Computed values

reaction Ir(C2H4)2(Cp)* → Ir(cyclo[CCHCHCHCH])(C2H4)2* + H* on Ir(211) precovered with 7.7 CO per nm², slab area 1.82 × 10⁻¹⁴ cm² per cell by harmonic transition-state theory on r²SCAN+rVV10//rev-vdW-DF2 (remark: the same calculation in rev-vdW-DF2 missed its lab check on clean surfaces' barriers; the barrier may be far too high, as the top wasn't joined to the reactant; any barrier to entering the layer is left out; no saddle, as the path falls straight to the products; may be too fast, as any rise to the separated fragments isn't counted) → log₁₀ of the reaction probability per gas-surface collision at 300 °C, without blocking by the layer 0.0
reaction Ru(EtCp)(dmpd)* → Ru(dmpd)* + (EtCp)* on Ru(10-15) precovered with 5.9 NH per nm², 1.69 nm² cell, dmpd: 2,4-dimethylpentadienyl by harmonic transition-state theory on RPBE//rev-vdW-DF2 (remark: the barrier may be far too high, as the path may not begin at the reactant's lowest pose; the saddle has no imaginary mode on a rigid slab; the layer rearranges into a higher form than its reference, and a lower one may exist; the search may have missed a lower arrangement of the layer; may be too fast, as any rise to the separated fragments isn't counted) → log₁₀ of the reaction probability per gas-surface collision at 300 °C, without blocking by the layer -20.8
the reaction Si2H6* → SiH3SiH2* + H* on Si-terminated NiSi2(111) precovered with 1.7 PF3 per nm², 1.15 nm² cell by harmonic transition-state theory on RPBE//rev-vdW-DF2 → log₁₀ of the reaction probability per gas-surface collision at 300 °C, without blocking by the layer -10.5
reaction Co(Me-amd)2* → Co(CH3NC(CH3)NCH2)(Me-amd)* + H* on Co/Si-terminated CoSi(100) precovered with 5.1 CH3 per nm², 1.56 nm² cell, Me-amd: N,N'-dimethylacetamidinate by harmonic transition-state theory on RPBE//rev-vdW-DF2 (remark: may be too fast, as any rise to the separated fragments isn't counted) → log₁₀ of the reaction probability per gas-surface collision at 300 °C, without blocking by the layer -27.8
MoOF4* → MoOF3* + F* on Mo(110) precovered with 10.7 CO/nm², slab area 1.12 × 10⁻¹⁴ cm² per cell by harmonic transition-state theory on optB88-vdW//rev-vdW-DF2 (remark: the same calculation in rev-vdW-DF2 missed its lab check on clean surfaces' barriers; any barrier to entering the layer is left out; may be too fast, as any rise to the separated fragments isn't counted) → log₁₀ of the reaction probability per gas-surface collision at 300 °C, without blocking by the layer -0.2
dissociation of WO2Cl2* into WOCl2* and O* on the Si-terminated (112) surface of tetragonal WSi2 precovered with 12.1 O atoms/nm², slab area 1.24 × 10⁻¹⁴ cm² per cell by harmonic transition-state theory on RPBE//rev-vdW-DF2 (remark: the barrier may be far too high, as the path may not begin at the reactant's lowest pose; the surface itself rearranges; the layer rearranges into a higher form than its reference, and a lower one may exist; may include a further rebuilding of the surface; only an estimate, as no saddle converged; may be too fast, as any rise to the separated fragments isn't counted) → log₁₀ of the reaction probability per gas-surface collision at 300 °C, without blocking by the layer -18.6
the reaction CH3CH2I* → C2H5* + I* on Rh(111) precovered with 6.0 Cl per nm², 1.01 nm² cell by harmonic transition-state theory on RPBE//rev-vdW-DF2 (remark: any barrier to entering the layer is left out) → log₁₀ of the reaction probability per gas-surface collision at 300 °C, without blocking by the layer -14.8
reaction Ni(CH2CHCH2)(Cp)* → Ni(CH2CHCH2)* + (Cp)* on Ni-terminated δ-Ni2Si(100) (axes b < a < c) precovered with 2.9 N(CH3)2 per nm², slab area 1.05 × 10⁻¹⁴ cm² per cell by harmonic transition-state theory on RPBE//rev-vdW-DF2 (remark: the barrier may be too high, as the path starts above the reactants' lowest state; the layer rearranges into a higher form than its reference, and a lower one may exist; may be too fast, as any rise to the separated fragments isn't counted) → log₁₀ of the reaction probability per gas-surface collision at 300 °C, without blocking by the layer -27.8
the reaction SiH3OCH(CH3)2* → SiH2OCH(CH3)2* + H* on Si/Ti-terminated Ti5Si3(0001) by harmonic transition-state theory on r²SCAN+rVV10//rev-vdW-DF2 (remark: the same calculation in rev-vdW-DF2 missed its lab check on barriers; the saddle has no imaginary mode on a rigid slab; run without spin, with rev-vdW-DF2's change with spin added; the program warned about an electronic state; the barrier may be too low, as DFT didn't follow the whole path; it probably has a faster way to split; the saddle is mainly another motion than the bond's breaking) → log10 of the reactive uptake coefficient per gas-surface collision at T = 300 °C 0.0
reaction Al(CH3CH(CH2)CH3)3* → Al(CH3CH(CH2)CH3)2* + CH3CH(CH2)CH3* on Al-terminated θ-CuAl2(001) precovered with 7.1 Cl per nm², slab area 1.83 × 10⁻¹⁴ cm² per cell by harmonic transition-state theory on r²SCAN+rVV10//rev-vdW-DF2 (remark: the same calculation in rev-vdW-DF2 missed its lab check on clean surfaces' barriers; the surface itself rearranges; the layer rearranges into a higher form than its reference, and a lower one may exist; any barrier to entering the layer is left out; may be too fast, as any rise to the separated fragments isn't counted) → log₁₀ of the reaction probability per gas-surface collision at 300 °C, without blocking by the layer -10.4
reaction Ni(EtCp)2* → Ni(cyclo[C(CHCH3)CHCHCHCH])(EtCp)* + H* on Al/Ni-terminated NiAl(110) precovered with 7.3 CH3 per nm², slab area 1.64 × 10⁻¹⁴ cm² per cell by harmonic transition-state theory on RPBE//rev-vdW-DF2 (remark: may be too fast, as any rise to the separated fragments isn't counted) → log₁₀ of the reaction probability per gas-surface collision at 300 °C, without blocking by the layer -26.7
SiHCl3(ads) → SiHCl2(ads) + Cl(ads) over Cl-precovered (7.2 per nm²) Ru/Si-terminated RuSi(110) of the CsCl type, slab area 0.97 × 10⁻¹⁴ cm² per cell by harmonic transition-state theory on RPBE//rev-vdW-DF2 (remark: the surface itself rearranges; the layer rearranges into a higher form than its reference, and a lower one may exist; DFT didn't follow the whole path) → log₁₀ of the reaction probability per gas-surface collision at 300 °C, without blocking by the layer -31.1
the reaction RhCl3* → RhCl2* + Cl* on Si-terminated MnP-type RhSi(011) (axes b < a < c) precovered with 12.6 Si per nm², 1.58 nm² cell by harmonic transition-state theory on optB88-vdW//rev-vdW-DF2 (remark: the same calculation in rev-vdW-DF2 missed its lab check on clean surfaces' barriers; the surface itself rearranges; the layer rearranges into a higher form than its reference, and a lower one may exist; the search may have missed a lower arrangement of the layer; only an estimate, as no saddle converged; may be too fast, as any rise to the separated fragments isn't counted) → log10 of the reactive uptake coefficient per gas-surface collision at T = 300 °C 0.0
the reaction Al(CH3)3* → Al(CH3)2* + CH3* on Al/Co-terminated CoAl(110) precovered with 6.6 CH3 per nm², 0.91 nm² cell by harmonic transition-state theory on RPBE//rev-vdW-DF2 (remark: the layer rearranges into a higher form than its reference, and a lower one may exist; only an estimate, as no saddle converged; DFT didn't follow the whole path) → log₁₀ of the reaction probability per gas-surface collision at 300 °C, without blocking by the layer -35.7
Cl loss from adsorbed Al(CH3)2Cl to give Al(CH3)2* and Cl* on the Al/Ir termination of IrAl(110) in the presence of preadsorbed Ir (15.6 atoms nm⁻²), slab area 1.02 × 10⁻¹⁴ cm² per cell by harmonic transition-state theory on r²SCAN+rVV10//rev-vdW-DF2 (remark: the same calculation in rev-vdW-DF2 missed its lab check on clean surfaces' barriers; the barrier may be far too high, as the path may not begin at the reactant's lowest pose; may be too fast, as any rise to the separated fragments isn't counted) → log10 of the reactive uptake coefficient per gas-surface collision at T = 300 °C 0.0
SiH3N(CH3)2* → N(CH3)2* + SiH3* on O-precovered, Si-terminated Mo3Si(110) (16.3 O/nm²), slab area 1.35 × 10⁻¹⁴ cm² per cell by harmonic transition-state theory on rev-vdW-DF2 (remark: this method missed its lab check on clean surfaces' barriers; the barrier may be too high, as the path starts above the reactants' lowest state; the surface itself rearranges; counts from the reactant's rearranged layer; the top may be too high, as its layer is in a higher form than the reactant's; the search may have missed a lower arrangement of the layer; may include a further rebuilding of the surface; any barrier to entering the layer is left out; may be too fast, as any rise to the separated fragments isn't counted) → log₁₀ of the reaction probability per gas-surface collision at 300 °C, without blocking by the layer -8.4